{"formula": "Pd9InBi2", "sg": "P4/mmm", "xc": "r2SCAN", "calculated band gap Eg [eV]": 0.00}